DFT results

* strontium iridium silicide SrIr3Si2 (Imma), 193Ir Mössbauer spectrum: r2SCAN site-averaged isomer shift δIS (rel. to Ir metal) -0.34 mm/s
* BaBeSiO4 (Cm): r2SCAN Be quadrupolar coupling constant CQ (absolute value) 0.047 MHz, frequency of the uppermost Be NQR line 0.027 MHz, Vzz(Si) 0.32 ×10²¹ V/m², quadrupole asymmetry parameter for silicon 0.77
* intermetallic MnPtCu2 (P4/mmm): r2SCAN avg. Bader charge (Mn) 0.90 e, avg. Bader charge (Pt) -0.99 e, avg. Bader charge (Cu) 0.05 e
* intermetallic Ta6Nb5Rh (Immm): r2SCAN shortest Ta–Rh bond length 2.80 Å, shortest Ta–Nb bond length 2.81 Å
* Ca2Pt4Ge3Bi (P-4m2): r2SCAN real dielectric function ε1(633 nm) -8.2, imaginary relative permittivity (2nk) at 633 nm 12
* Na2H2Se (C2/c): r2SCAN avg. Bader charge (Na) 0.84 e, avg. Bader charge (H) -0.05 e, avg. Bader charge (Se) -1.58 e
* intermetallic RhIrPt6 (P4/mmm): r2SCAN partial DOS of Rh 4d states at EF per eV and Rh atom 2.01, partial DOS of Ir 5d states at EF per eV and Ir atom 1.89, partial DOS of Pt 5d states at EF per eV and Pt atom 1.41
* intermetallic Ca2Cu3GaAl4 (P-4m2): r2SCAN plasma frequency ωp 5.68 eV, √⟨v_F²⟩ 7.43 ×10⁵ m/s, resistivity–mean free path product (ρλ) 11.6 ×10⁻¹⁶ Ω m², lowest free-carrier plasma energy 4.61 eV, maximum plasma energy ħω_p 6.15 eV, best-axis ρλ 9.84 ×10⁻¹⁶ Ω m²
* rubidium potassium silver arsenide Rb2KAg3As2 (R-3m): r2SCAN+rVV10 rubidium 4p occupation number per atom 6.0, occupied Rb 4p band centre relative to the VBM -11.35 eV, potassium 3p occupation number per atom 6.0, occupied K 3p band centre relative to the VBM -14.91 eV, silver 4d occupation number per atom 9.8, occupied Ag 4d band centre relative to the VBM -3.88 eV
* La2Ag3ZnIn4 (P-4m2): r2SCAN DOS(EF) 0.50 per eV per atom
* Ta3Te4S2 (P3m1): r2SCAN+rVV10 magnetization 0.11 T, degree of spin polarisation at the Fermi energy -28 %
* AgCN (R3m): r2SCAN+rVV10 ⟨V_Bader⟩(Ag) 22.4 Å³, ⟨V_Bader⟩(C) 10.9 Å³, ⟨V_Bader⟩(N) 16.9 Å³